Simulation summary

HSE06 (partly with r2SCAN force constants) + T-matrix and Boltzmann transport predicts that silicon-site tantalum in 4H-carborundum (4H polytype, quasicubic silicon site, +1 charge state, without phonon-electron scattering, orientational average) (remark: the same calculation in r2SCAN missed its lab check on dopants that give free carriers; the defect's scattering is probably a little low; rough, as it's largely extrapolated to long waves; from a small supercell, whose images affect the defect strongly) has a 300 K lattice thermal conductivity at a defect density of 1E21 cm-3 of 40.1 W/(m K).